Within r2SCAN+rVV10//rev-vdW-DF2, AlH3Cl adsorbed on Al-terminated RuAl(100) (remark: the same calculation in rev-vdW-DF2 missed its lab check) is found to have a formation energy, ΔE_form, using solid Al, HCl gas and H2 gas as references of -3.59 eV.
polar orthorhombic (Pca21) Hf0.5Zr0.5O2 with Sc on 6.25% of the cation sites and compensating vacancies on 1.56% of the O sites ((111) film, -3% biaxial strain, Hf15Zr15Sc2O63 SQS cell, homogeneous polarization switching via Pbcm with O crossing the cation planes) was studied in HSE06 on r2SCAN+rVV10 geometries, where its calculated band gap (at the transition state) equals 4.59 eV.
Within RPBE, Mo ad-cluster of 2 atoms on Cu(111) (best structure from the search, no reaction with the substrate) (remark: the same calculation in r2SCAN+rVV10 missed its lab check) is found to have a binding energy per atom relative to isolated adatoms (positive = bound) of 1.34 eV, an adatom detachment energy (one atom, final state an isolated adatom) of 2.68 eV, an energy per atom relative to the bulk metal of 2.28 eV and an average binding energy per atom of the supported cluster, free-atom reference (positive = bound) of 3.37 eV.
Within HSE06 on r2SCAN geometries, an O atom (bonded to 2 In and 2 Zn; 3.71 Å from the defect) at interstitial H (charge -1; as a hydroxyl; nearest metals Ga at 2.4 Å, In at 2.5 Å, Zn at 2.6 Å, In at 2.7 Å and Zn at 2.7 Å) in amorphous InGaZnO4 generated with a cooling rate of 270 K/ps (remark: such values missed their lab check; a learned potential made the glass; it may ionize in a larger cell; metals trap two of the electrons, and in HSE06 such forms are almost never as stable as charge +1; includes a lasting rearrangement of the glass) is found to have a ¹⁷O C_Q of -3.22 MHz.
WF6 on Si-terminated tetragonal WSi2(112) was studied in optB88-vdW//rev-vdW-DF2 (remark: the same calculation in rev-vdW-DF2 missed its lab check on binding energies), where its adsorption Gibbs free energy ΔG_ads(T, p) at T = 200 °C and p = 10 Pa, harmonic approximation equals 0.01 eV, its adsorption Gibbs free energy ΔG_ads(T, p) at T = 300 °C and p = 10 Pa, harmonic approximation equals 0.23 eV and its adsorption Gibbs free energy ΔG_ads(T, p) at T = 400 °C and p = 10 Pa, harmonic approximation equals 0.45 eV.
Ru(CH2C(CH)CH2) adsorbed on Ru(10-11) was studied in rev-vdW-DF2, where its nearest-neighbor distance from adsorbate Ru to surface Ru equals 2.42 Å, its closest C(ads)–Ru(surf) contact equals 2.07 Å, its maximum C–C bond distance in the adsorbate equals 1.49 Å and its Ru-C bond length of the adsorbed species equals 2.13 Å.
Within rev-vdW-DF2, the surface reaction AlH2(CH3)_ads → AlH(CH3)_ads + H_ads on Al3Sc(111), Al/Sc termination is found to have a dTS(Al-H), breaking bond of 2.14 Å, a magnitude of the TS imaginary frequency with the slab atoms held fixed of 63 cm-1, a Bader charge on the adsorbate in the transition state (net) of -0.98 e and a ZPE(TS) − ZPE(reactant state) of -0.03 eV.
loss of a C atom from CH2C* to the Al/Ni-terminated NiAl(110) surface, leaving CH2* + C* was studied in RPBE//rev-vdW-DF2, where its transition-state energy relative to the adsorbed reactant equals 1.77 eV.
the aqueous conversion of [Zn(NCS)(H2O)5]⁺ (octahedral, singlet, ligand bound by 1 N) to [Zn(NCS)(H2O)4]⁺ (trigonal bipyramidal, singlet, ligand bound by 1 N) (balanced by liquid water; ligand, in any protonation state: thiocyanate) was studied in PBE0-D3(BJ)/SMD//B3LYP-D4 with no outer waters (remark: not checked against measurements), where its ΔG° at 25 °C equals -0.6 kJ/mol.
The 11 O atoms (those within 4 Å of the defect) at interstitial H (charge -1; as H on metal; nearest metals Zn at 1.5 Å, In at 2.2 Å, Zn at 2.5 Å, In at 2.6 Å and Zn at 2.8 Å) in indium zinc oxide (amorphous, 1 In per 2 Zn) was studied in r2SCAN (remark: not checked against measurements; a learned potential made the glass; usually not the lowest form at this charge; includes a lasting rearrangement of the glass; without the cell's charged background, about 0.2 eV higher per unit of positive charge), where its initial-state contribution to the mean oxygen 1s binding-energy shift from the same atoms in the absence of the defect equals -0.07 eV.
Within TASK, MoPt2 (space group Immm) (remark: not checked against measurements; the lattice has imaginary phonons at 295 K in one or more functionals) is found to have a ballistic conductance per unit area across the (001) plane of 0.616 ×10¹⁵ S/m², a ballistic conductance per unit area across the (100) plane of 1.22 ×10¹⁵ S/m², a ballistic conductance per unit area across the (010) plane of 0.772 ×10¹⁵ S/m², a ballistic conductance per unit area across the (110) plane of 1.09 ×10¹⁵ S/m², a ballistic conductance per unit area across the (101) plane of 1.18 ×10¹⁵ S/m² and a ballistic conductance per unit area across the (011) plane of 0.743 ×10¹⁵ S/m².
The As vacancy in B3 AlAs (q = +3, defect density 1×10²⁰ cm⁻³, without phonon-carrier scattering) was studied in PBEsol (partly with r2SCAN force constants) + T-matrix and Boltzmann transport (remark: the same calculation in r2SCAN missed its lab check on dopants that give free carriers; the defect's scattering is probably a little low; a lower structure may have been missed; this charge state may not be the stable one), where its lattice thermal conductivity at 300 K with a boundary scattering length of 20 nm equals 4.57 W m-1 K-1, its lattice thermal conductivity at 300 K with a boundary scattering length of 100 nm equals 7.62 W m-1 K-1 and its lattice thermal conductivity at 300 K with a boundary scattering length of 1000 nm equals 11.8 W m-1 K-1.
the 6-cation-layer free-standing (0001) slab of hexagonal wurtzite GaN (P63mc) ((2×2) surface cell of 35 Å², Cl⁻ added to the positive face and H⁺ to the negative face, 3 of each) was studied in one-shot HSE06 on r2SCAN+rVV10 orbitals and geometries (remark: not checked against measurements; sensitive to the arrangement of H; the k-mesh can miss a band edge), where its ionization energy (IE) of the surface toward which the polarization points equals 8.50 eV, its ionisation energy at the polarisation's negative face equals 4.80 eV, its electron affinity χ of the positively poled surface equals 5.27 eV, its Eea (negatively polarised face) equals 1.57 eV and its calculated band gap (counting any surface states) equals 3.24 eV.
Within r2SCAN-D4//ωB97X-D3(BJ), the reaction CF3Cl(g) + e⁻ → CF3⁻(g) + Cl(g) (remark: not checked against measurements) is found to have a thermochemical onset at 0 K of 2.07 eV.
CH3I adsorbed on the Al-terminated Al3Ti(110) surface was studied in detailed balance with unit sticking on optB88-vdW//rev-vdW-DF2 (remark: the same calculation in rev-vdW-DF2 missed its lab check on binding energies), where its log₁₀ of the desorption rate coefficient in s⁻¹ at 200 °C equals 10.3, its log₁₀ of the desorption rate coefficient in s⁻¹ at 300 °C equals 11.0 and its log₁₀ of the desorption rate coefficient in s⁻¹ at 400 °C equals 11.5.
Within optB88-vdW//rev-vdW-DF2, SiHF3_ads → SiF3_ads + H_ads on silicon-terminated TiSi2(111) with the C54 structure (remark: not checked against measurements; a pose with a barely broken bond is lower) is found to have a reaction energy with each species adsorbed separately of -0.45 eV.
Within r2SCAN+rVV10, CH4 on amorphous SiO2 with 4.1 Si-CH3 groups/nm² (coverage 0.69 × 10¹⁴ cm⁻², molecular state) (remark: one small patch, and a learned potential made the glass) is found to have a q_ads (Bader, net) of 0.00 e and a vacuum level shift ΔE_vac due to adsorption of 0.02 eV.
Sn_Ta in a-Ta2N (arithmetic mean over sites) was studied in RPBE on r2SCAN geometries (remark: not checked against measurements; a learned potential made the glass; only 1 site gave a value; sites were chosen for an easy hop of the host's atom), where its binding energy to a neighboring Ta vacancy (positive = attractive) equals 0.96 eV, its hopping barrier to a neighbouring vacant Ta site equals 0.30 eV and its vacancy-mechanism activation energy referenced to Ta self-diffusion, ΔEm − Eb with Eb positive for attraction equals -1.38 eV.
Within r2SCAN+rVV10, the reaction Si2H6(g) + H* → SiH3* + SiH4(g) (exchange with a surface group; the molecule's Si atom gives one of its own H atoms to the leaving group, and takes the surface's) at a surface Si atom at a step's edge on Si(001)-(2×1)-H surface with SB steps (unrebonded) (surface cell area 4.73 nm²) (remark: not checked against measurements) is found to have a reactant adsorption energy (negative if bound) of -0.29 eV, an energy of the separated products relative to the separated reactants of -0.13 eV, a ΔE_rxn from the separated reactants to the adsorbed products, prior to desorption of -0.33 eV and a ΔE_des of the gaseous product of 0.20 eV.
Within r2SCAN, interstitial H (charge 0; as H on metal; nearest metals Ga at 2.1 Å, Ga at 2.5 Å, In at 2.5 Å, Ga at 2.6 Å and Ga at 3.1 Å) in indium gallium oxide (amorphous, 1 In per 2 Ga) (remark: not checked against measurements; a learned potential made the glass; this form is never the stable one in HSE06) is found to have an rms width of the whole ESR spectrum from In, Ga and H hyperfine coupling of 25.6 mT, a standard deviation of the full EPR spectrum due to In, Ga and H hyperfine splittings excluding the largest-contributing nucleus of 12.7 mT and an unpaired-spin participation ratio relative to the cell size (about 180 atoms) of 0.021.
the gas-phase reaction YCp3 + HF → YCp2F + CpH was studied in CCSD(T)//PBE0-D3(BJ) (remark: not checked against measurements; the reactants first form a complex; the barrier from the reactants' complex may be much higher), where its ΔH‡ (298 K), one step, relative to separated reactants equals -18.1 kJ/mol.
gaseous PtI⁺ (triplet, cation of: platinum monoiodide) was studied in PBE0-D3(BJ)//ωB97X-D3(BJ) (remark: the singlet is spin-contaminated, so the true gap is probably about twice this; the ion may have a lower form), where its singlet–triplet electronic energy gap (ES − ET) equals 0.09 eV.
Within RPBE//rev-vdW-DF2, the reaction SiHCH2CHCH2* → CH2CHCH2* + SiH* on Si-terminated CoSi2(111) (remark: not checked against measurements) is found to have a reaction energy with each species adsorbed separately of -0.22 eV.
Within r2SCAN, layered hexagonal AlN alloyed with Lu (8.33% of the cation sublattice), flat layers imposed (lattice-matched in plane to wurtzite (0001), biaxially strained by +1%, one SQS supercell (Al44Lu4N48)) (remark: not checked against measurements) is found to have an a of 3.192 Å and a c-axis length of 4.436 Å.
Within r2SCAN+rVV10, a polar o-phase (Pca21) ZrO2 (101) film with 12 layers of metal ions and vacuum on both sides (polar axis along c, 3 H2O adsorbed on each surface and 1 H⁺ transferred from the positive to the negative surface per 37 Å² cell) (remark: not checked against measurements; sensitive to the arrangement of H; the k-mesh can miss a band edge) is found to have an electron affinity from the bulk CBM at the positive polar surface of 1.14 eV and a χ (bulk CBM, P⁻ surface) of 1.00 eV.
An In atom (bonded to 6 O at 2.10 to 2.34 Å) in a-InGaZnO (In:Ga:Zn = 3:1:1) (defect-free, melt-quenched sample 4) was studied in r2SCAN with semicore states (remark: such values missed their lab check, which had only other elements; a learned potential made the glass), where its indium-115 quadrupolar coupling C_Q equals -209 MHz.
Within r2SCAN-D4//ωB97X-D3(BJ), the gas-phase electron-impact dissociative ionization MoCl5(OH) + e⁻ → OH⁺ + MoCl5 + 2e⁻ (remark: not checked against measurements) is found to have a thermochemical onset at 0 K of 15.22 eV.
Within r2SCAN, Li on C's site in C (space group Fd-3m) (neutral, 3 unpaired electrons) (remark: rough, as an atom is too loosely held to be harmonic) is found to have a smallest eigenvalue of the on-site force-constant matrix of Li of 12.1 eV/Å², an on-site IFC of Li (intermediate axis) of 12.1 eV/Å² and an on-site IFC of Li (stiffest axis) of 16.3 eV/Å².
Within rev-vdW-DF2//r2SCAN+rVV10, the reaction Zn(NH2)2* → Zn vacancy + Zn(NH2)2(g) at a top Zn atom (originally bonded to 4 F and 1 O) on fluorinated wurtzite ZnO (10-10) surface with an F coverage of 11.9 nm⁻² (surface unit cell of 1.34 nm²) (remark: not checked against measurements; the surface is metastable, as it has a lower form) is found to have an etch product desorption energy of 3.08 eV.
IrAl (CsCl prototype) with Al-for-Ir substitution at the asymmetric (3 -4 0)/(2 -11 10) CSL boundary (Σ75, 52.2°) (energetically preferred among the arrangements tried, N_antisite/A = 1.49 nm⁻²) was studied in RPBE (remark: not checked against measurements), where its average segregation energy per antisite atom relative to a substitutional site in bulk IrAl (negative if bound) equals -2.37 eV.
the gas-phase dissociative electron attachment e⁻ + IrMe(CO)4 → IrMe(CO)3⁻ + CO was studied in ωB97M-V//ωB97X-D3(BJ) (remark: not checked against measurements), where its thermochemical onset at 0 K equals -0.35 eV.
NH2 adsorbed on Si-terminated tetragonal MoSi2(112) precovered with 9.7 N per nm² (1.24 nm² cell) was studied in rev-vdW-DF2 (remark: this method missed its lab check on clean surfaces; the surface itself rearranges; the layer has a lower arrangement that the search missed; may include a further rebuilding of the surface), where its formation energy referenced to gas-phase NH3 and H2 equals -1.49 eV and its shift in adsorption energy vs. the clean surface (positive if weaker) equals -0.49 eV.